Calculated properties

RuAl (Pm-3m), Sb randomly substituted for Al, concentration 12% on the aluminum sublattice, 6.1 per 100 sites overall, frozen ions, orientationally averaged | LDA + Kubo-Greenwood on PBEsol geometries (remark: the extrapolation to zero broadening is over 20% unsure) | residual (zero-temperature) resistivity: 3.1 uOhm cm | residual resistivity per unit defect concentration: 0.51 μΩ cm per % of sites